First-principles data

Crystal  Case  Theory  Remark  Result
a-SiO$_{2}$  one Kr atom, at one cell's bottleneck, in a ring of 7 Si and 7 O atoms, centred 2.19 Å from the nearest atom of the undisturbed glass, closest contact Kr to O 2.63 Å  r²SCAN+rVV10  not checked against measurements; a learned potential made the glass  permeation activation energy E$_{P}$ (maximum along the most favorable pathway through the glass, measured from the free gas) 1.70 eV; migration barrier from the lowest-energy site to the highest saddle point on the most favorable path through the glass 1.89 eV; ZPE correction to the activation energy of permeation 0.02 eV
methyl-terminated OSG (SiCOH) with Me/Si ≈ 0.67 (Si$_{27}$C$_{18}$O$_{45}$H$_{54}$ cell)  one HCl molecule  PBE0-D3(BJ) on r²SCAN+rVV10 geometries  not checked against measurements; the glass is a bond-switching model; in some cells one of the path's saddles is unconfirmed, so the barrier may be too low, or a lower path may be missing, or the top is approximate, as no saddle converged, or what the saddle joins is unconfirmed  median E$_{a}$ for permeation (highest transition state on the easiest route through the glass vs. the free gas, n = 5 cells) 0.05 eV; 5-cell median of the bottleneck energy on the easiest diffusion path through the glass, relative to the most stable site 0.48 eV